Computed values

With r²SCAN, we obtain for Co8Ge3As5 (space group Pm) an average volume per atom of 13 Å³ per atom.

Calculations on O$_{20}$Sn$_{3}$Ta$_{7}$ (space group Cc) with r²SCAN (remark: the magnetic order is undecided) yield an energy of the lowest non-ferromagnetic order relative to the ferromagnetic state of 2 meV per magnetic atom.

Calculations on a CrB-type nickel monoboride(1 1 1) slab with r²SCAN (remark: on (111), with the saddle 0.02 eV below the gas) yield a ΔE‡_diss from H$_{2}$S(g) (r²SCAN) of 0.00 eV.

With r²SCAN, we obtain for C$_{3}$In$_{2}$Ta$_{2}$Zr$_{2}$ (space group P-3m1) a magnetization M of 0.0 μB per atom.

With r²SCAN, we obtain for C$_{2}$SbTa$_{2}$Ti$_{2}$ (space group P6$_{3}$/mmc) a bulk elastic modulus of 196 GPa.

Calculations on Co$_{3}$MnNbTe$_{4}$ (space group Cm) with r²SCAN yield an average volume per atom of 22 Å³ per atom.

With r²SCAN, we obtain for K$_{2}$O$_{8}$PrRbV$_{2}$ (space group C2/c) an average volume per atom of 18 Å³ per atom.

With r²SCAN, we obtain for a FeSb$_{3}$Zr$_{3}$(0 0 1) slab (space group Cmc2$_{1}$) a surface energy γ of 1.0 J/m^2.

Calculations on CuLaSe$_{3}$Sr (space group Pnma) with HSE06 yield a theoretical bandgap energy of 2.1 eV.

Calculations on NbNiPd2 (space group I4/mmm) with r²SCAN yield an average volume per atom of 14 Å³ per atom.

With r²SCAN+rVV10, we obtain for an antimony triazide(1 1 1) slab (space group P-1) a surface energy γ of 0.2 J/m^2.

Calculations on Ba$_{2}$P$_{3}$W (space group C2/m) with HSE06 yield a theoretical direct gap E$_{g}$^dir of 0.56 eV.